Calculated properties

r²SCAN predicts that calcite CaCO$_{3}$ (space group R$\bar{3}$c) has a static dielectric constant of 8.4. In the lab, it shows a static permittivity of 8.2 (calcite).
r²SCAN gives Lu6 O12 Te1 (space group R$\bar{3}$) a static dielectric constant of 14.5.
r2SCAN, with HSE06's ε∞ predicts that Ba3IrO6 (space group C2/m) has a static dielectric constant of 20.4.
r2SCANh predicts that Ba1 O2 Sr1 (space group R$\bar{3}$m) has a static dielectric constant of 26.9.
r2SCAN0 predicts that Ag1 O5 Sb1 Si1 (space group C2/c) has a static dielectric constant of 8.6.
r2SCANh gives scheelite-type CaMoO$_{4}$ (space group I4$_{1}$/a) a static dielectric constant of 10.6. Experiment gives it a static permittivity of 10.79.
r2SCANh gives Ag1 Sc1 Se2 (space group P2$_{1}$2$_{1}$2$_{1}$) a static dielectric constant of 19.6.
r²SCAN predicts that ZrGeO4 (space group I41/a) has a static dielectric constant of 17.1.
r²SCAN predicts that Ga2 Te3 (space group Cc) has a static dielectric constant of 13.0.
r²SCAN gives Ca4 Nb2 O9 (space group P$\bar{3}$c1) a static dielectric constant of 13.7. Measurements on Ca4 Nb2 O9 (phase not stated) find a static permittivity of 28 (ceramic, at microwave frequency).
r²SCAN gives O7 P2 Sb1 (space group P2$_{1}$/c) a static dielectric constant of 8.9.
r2SCANh predicts that As1 Ca4 Cl5 (space group C2/m) has a static dielectric constant of 7.0.
r2SCAN, with HSE06's ε∞ gives Li3 O12 V4 (space group P1) a static dielectric constant of 31.9.
r2SCAN+U, with HSE06's ε∞ predicts that Ca2VO3 (space group P-3m1) has a static dielectric constant of 10.8.
r2SCANh gives LN-type ZnTiO$_{3}$ a static dielectric constant of 32.5. Experiment gives ZnTiO3 (R-3) a static permittivity of 20 (at 1 MHz).
r²SCAN gives perovskite SrCeO$_{3}$ a static dielectric constant of 27.4.
r2SCAN+U predicts that Mo2 O11 Te1 Zn3 (space group C2/m) has a static dielectric constant of 12.6.
r²SCAN predicts that layered hexagonal MgMoN$_{2}$ has a static dielectric constant of 15.2.
r2SCAN, with HSE06's ε∞ gives Cd1 Np1 O4 (space group C2/m) a static dielectric constant of 20.9.
r²SCAN gives Cu2 Mg1 Se3 Si1 Te1 (space group Cm) a static dielectric constant of 9.8.
r2SCANh predicts that Ga2AlN3 (space group Cmc21) has a static dielectric constant of 9.0.
r2SCANh predicts that ABW-type LiZnAsO$_{4}$·H$_{2}$O has a static dielectric constant of 6.7.
r2SCANh predicts that Ba1 Cu1 S3 Y1 (space group Cmcm) has a static dielectric constant of 13.6.
r2SCANh predicts that B1 Cu1 Hg2 S4 (space group I$\bar{4}$2m) has a static dielectric constant of 21.0.